First-principles data

SrSiO3 [P-1]; a photodiode's simulation (drift-diffusion, with HSE06's gap and AMSET on r²SCAN's bands); photodiode cut-off frequency: 0.17 GHz; bandwidth × quantum efficiency: 0.02 GHz; saturation photocurrent per unit area: 36.4 A/cm²; quantum efficiency at a wavelength of 193 nm: 11 %
GaGeO2 [R3m]; DFT (r2SCAN); computed bandgap energy: 0.0 eV
Cu3Ni2Ca [P6/mmm]; DFT (r2SCAN); bulk modulus B: 121 GPa
SiC2N4 [Pn-3m]; hybrid DFT (HSE06); computed bandgap energy: 5.6 eV
CsCl-type CdLa; r²SCAN, from the optical spectrum; Drude plasma frequency: 4.22 eV
Ir4YCa2Ge4 [I-42m], (111) surface plane; DFT (r2SCAN); surface formation energy: 1.5 J m⁻²
Nd2SrO4 [Fd-3m]; hybrid DFT (HSE06) (remark: 4f levels left out); computed bandgap energy: 5.0 eV
cubic double perovskite TaScBa2O6; DFT (r2SCAN); ρ_calc: 7.09 g cm⁻³; ΔE vs. competing phases: -103 meV atom⁻¹; E_coh: 6.81 eV/atom
Hg2GeSiP4 [I-4], (121) surface; DFT (r2SCAN); surface formation energy: 0.7 J m⁻²
CuCaAs [P63/mmc]; DFT (r2SCAN); volume: 20 Å3/atom
LiC2O2 [C2/m]; hybrid DFT (HSE06); computed minimum direct band gap: 4.03 eV
Ti6Ba2O11N2 [Cm]; r²SCANh; volume: 13 Å3/atom